Calculated properties

Compound; Case; Method; Remark; Result
the gas-phase ion-pair formation e⁻ + AlMe(Me-amd) → Al(Me-amd)⁺ + CH3⁻ + e⁻; Me-amd: N,N'-dimethylacetamidinato; r2SCAN-D4//ωB97X-D3(BJ); not checked against measurements; thermochemical onset at 0 K 8.62 eV
SiH2Cl2 + SiH2 → SiH2ClSiH2Cl (insertion, gas phase); -; ωB97X-D3(BJ); -; "singlet TS entropy relative to isolated reactants (T = 298 K, p = 1 bar) -156.5 J/(mol K); ΔZPE‡ (singlet, relative to separated reactants) 10.0 kJ mol⁻¹"
the reaction SiHCH3* → CH3* + SiH* on Mo(110); -; harmonic transition-state theory on r2SCAN+rVV10//rev-vdW-DF2; the same calculation in rev-vdW-DF2 missed its lab check on barriers; "lg(k_fwd/s⁻¹) at 200 °C 0.5; lg(k_fwd/s⁻¹) at 300 °C 2.6; lg(k_fwd/s⁻¹) at 400 °C 4.0; log10 of the backward rate constant in site⁻¹ s⁻¹ at 300 °C and unit coverages 2.4"
Al(Me-amd)Cl adsorbed on Al/Ni-terminated NiAl(110); Me-amd: N,N'-dimethylacetamidinate; rev-vdW-DF2; -; "shortest Al-Ni distance (adsorbate Al, surface Ni) 2.32 Å; minimum Al(ads)-Al(surf) bond distance 2.87 Å; shortest N-Al distance (adsorbate N, surface Al) 2.24 Å; largest Al-N bond length inside the adsorbate 1.99 Å; largest C-N bond length inside the adsorbate 1.47 Å; intramolecular Al–C bond length of the adsorbed species 2.42 Å"
amorphous gallium zinc oxide with an atomic Ga:Zn ratio of 1:1; 90 O atoms, sample 2, generated by quenching, no defect introduced; r2SCAN with semicore states; "such values missed their lab check; a learned potential made the glass"; "all-site mean magnitude of C_Q (e²qQ/h) for ¹⁷O 4.24 MHz; mean oxygen-17 quadrupolar coupling magnitude C_Q for the 59 atoms with 3 metal nearest neighbours 4.94 MHz; mean oxygen-17 quadrupolar coupling magnitude C_Q for the 31 atoms with 4 metal nearest neighbours 2.91 MHz"
a-HfO2 surface, no adsorbates; "etch step *HfF + HF(g) → *HfF-F + H (on 1 O) (HF splitting its H-F bond; once the site has reacted with 1 HF), periodic surface cell, 1.19 nm² in area"; transition-state theory on r2SCAN+rVV10; "not checked against measurements; one patch of a glass that a learned potential made"; "base-10 logarithm of the forward rate per unoccupied site in s⁻¹, from the gas at 1 Torr, 600 °C 4.2; lg(k/s⁻¹) at 25 °C, reactant already adsorbed 7.5; lg(k/s⁻¹) at 250 °C, reactant already adsorbed 9.4; lg(k/s⁻¹) at 600 °C, reactant already adsorbed 10.4"
ferroelectric Pca2_1 Hf0.5Zr0.5O2(001) film sandwiched between Mo(110) electrodes under short-circuit conditions; 8 cation planes thick, ordered alloy, bcc Mo strained to fit the film, abrupt single-domain model, polarization counted from cubic fluorite, polarized from bottom to top, with one O vacancy between cation planes 1 and 2 from the bottom, on a site that is fourfold in the bulk, one per 79 Å², neutral cell; PBEsol with a finer k-mesh on r2SCAN+rVV10 geometries; "not checked against measurements; the defect is spread over several sites"; VFE (uncorrected, relative to O2 at 0 K) 5.45 eV
fragmentation of a free MgO molecule into atomic magnesium and the O⁻ anion upon electron capture; -; CCSD(T)//ωB97X-D3(BJ); not checked against measurements; thermochemical onset at 0 K 0.81 eV
gas-phase reaction Ge(dmamp)2 + H2O → Ge(OH)(dmamp) + Hdmamp; dmamp: 1-dimethylamino-2-methyl-2-propoxo; PBE0-D3(BJ); "not checked against measurements; the barrier from the reactants' complex may be much higher"; "single-step enthalpy of the transition state relative to separated reactants at 298 K 53.0 kJ mol⁻¹; activation entropy ΔS‡ at 298 K and 1 bar, elementary step, referenced to the isolated reactants -150 J/(mol K)"
a free-standing (100) film of 4 cation layers cut from rock salt (Fm-3m) MgO; bare; r2SCAN+rVV10; not checked against measurements; "mean cation Bader charge Q_B in cation layer 1 from the surface, averaged over the upper and lower faces 1.68 e; mean cation Bader charge Q_B in cation layer 2 from the surface, averaged over the upper and lower faces 1.67 e"
beta-gallium sesquioxide; S_O, O_3c site (2 oct. Ga nearest neighbors), charge-neutral, defect conc. 1E20/cm³; r2SCAN + T-matrix and Boltzmann transport; "this method missed its lab check; the longest shear waves are probably too slow"; mean defect-induced phonon scattering rate at 1 THz 0.068 ns⁻¹
O-site F dopant in a-InGaZnO4 (270 K/ps quench); relative to half a molecule each of F2 and O2, electron chemical potential at the CBM, O site with original nearest neighbours Ga at 1.90, 2.04 Å and In at 2.12, 2.30 Å; r²SCAN; "a learned potential made the glass; not checked against measurements; one site in one model; in a larger cell the conduction band may take its electrons"; formation energy in charge state -1 1.16 eV
MgSiO3 with an amorphous structure; one H2 molecule, energetically preferred site in one glass model, centered 2.36 Å from the nearest atom of the unperturbed network, closest approach H–O at 2.32 Å; PBE0-D3(BJ) on r2SCAN+rVV10 geometries; "not checked against measurements; a learned potential made the glass"; insertion energy (from the gas phase, negative when bound) -0.01 eV
non-crystalline In–Ga–Zn oxide with [In]:[Ga]:[Zn] = 2:1:1; O atom (neighbours Ga at 1.91 Å (which has 5 O), In at 2.06 Å (5 O), In at 2.09 Å (5 O)), defect-free, melt-quenched sample 1, broadened by 1 eV, energy scale aligned to the experimental peak of ZnO; r2SCAN with half a core hole; "not checked against measurements; a learned potential made the glass"; "σ_peak (O K-edge absorption, 1st of 4 peaks) 1.10 Mb; absolute height of the 2nd of 4 peaks in the oxygen K-edge absorption spectrum 0.89 Mb; photoabsorption cross-section σ at the 3rd of 4 O K-edge peaks 0.77 Mb; σ_peak (O K-edge, peak 4 of 4) 0.48 Mb"
non-crystalline In–Ga–Zn oxide with [In]:[Ga]:[Zn] = 1:3:6; "Zn atom (bonded to 4 O; 3.78 Å from the defect) at an O vacancy holding two H (charge 0; as two H on metals; the missing O was bonded to 1 Ga and 3 Zn; nearest metals Ga at 1.9 Å, Zn at 2.0 Å, Zn at 2.0 Å, Zn at 2.3 Å and Ga at 3.4 Å)"; HSE06 on r2SCAN geometries; "such values missed their lab check; a learned potential made the glass; the sign means little, as η is near 1"; electric quadrupole interaction constant C_Q(⁶⁷Zn) -8.8 MHz
barium vacancy point defect sitting on the 180° wall between ferroelectric domains, wall plane (100), in the tetragonal phase of BaTiO3; pseudomorphic to SrTiO3, q = -2, defect coordinates (0, 0, 0) referred to the non-polar parent structure, defect coverage of one per 65 Å² of wall; PBEsol on r2SCAN+rVV10 geometries; "not checked against measurements; uncorrected for its images' field, which can attract the wall"; "defect binding energy at the domain wall, where positive values favour binding 0.014 eV; magnitude of the defect energy difference between the two domains 0.000 eV"
N2 adsorbed on an amorphous Al2O3 surface carrying 7.2 F per nm²; coverage 0.90 × 10¹⁴ cm⁻², molecular state; ωB97M-V//r2SCAN+rVV10; "not checked against measurements; one small patch, and a learned potential made the glass; the surface is metastable, as it has a lower form"; binding energy to the surface (negative if bound) -0.37 eV
hexafluoroacetylacetone (enol) adsorbed on bare InP(110); coverage 0.68 × 10¹⁴ cm⁻², molecular state; r2SCAN+rVV10; this method missed its lab check; binding energy to the surface (negative if bound) -1.25 eV
reaction NH3* + Cl* → NH2* + HCl* on Ni-terminated δ-Ni2Si(100) (axes b < a < c); -; optB88-vdW//rev-vdW-DF2; the same calculation in rev-vdW-DF2 missed its lab check; activation barrier from reactants adsorbed at infinite separation 1.39 eV
non-crystalline In–Ga–Zn oxide with [In]:[Ga]:[Zn] = 1:3:2; "Ga atom (bonded to 4 O; 3.88 Å from the defect) at an O vacancy holding one H (charge -1; as H on metal; the missing O was bonded to 2 In and 1 Ga; nearest metals Ga at 1.8 Å, In at 1.8 Å, In at 2.0 Å, Ga at 3.2 Å and Ga at 3.2 Å)"; HSE06 on r2SCAN geometries; "such values missed their lab check; a learned potential made the glass; it may ionize in a larger cell; metals trap two of the electrons, and in HSE06 such forms are almost never as stable as charge +1; the sign means little, as η is near 1"; ⁷¹Ga quadrupole coupling constant (C_Q) 18.9 MHz
capture of a free electron by vapor-phase B(SH)2 with dissociation to B(SH)⁻ + SH; -; PBE0-D3(BJ)//ωB97X-D3(BJ); not checked against measurements; thermochemical onset at 0 K 3.11 eV
crystalline germanium (Fd-3m) doped to 1.4×10²¹ cm⁻³ with substitutional indium (3.12 atomic percent); periodic neutral impurities, r2SCAN lattice of the undoped host, spin-orbit coupling neglected, conduction band minimum taken at the L point; TASK on r2SCAN geometries; "the same calculation in HSE06 missed its lab check; the band edge that is followed isn't the host's outermost in this method"; calculated bandgap shift of the undoped host with the same number of holes and a uniform compensating background 0.017 eV
SiH3Cl(ads) → SiH3(ads) + Cl(ads) on tetragonal MoSi2(110) (Mo/Si termination); -; r2SCAN+rVV10//rev-vdW-DF2; "the same calculation in rev-vdW-DF2 missed its lab check; it probably has a faster way to split"; "activation energy from the adsorbed reactant 0.13 eV; TS energy vs. gas-phase reactant -1.50 eV"
reaction SeF4(g) + e⁻ → SeF3⁻(g) + F(g); -; r2SCAN-D4//ωB97X-D3(BJ); not checked against measurements; thermochemical onset at 0 K 0.90 eV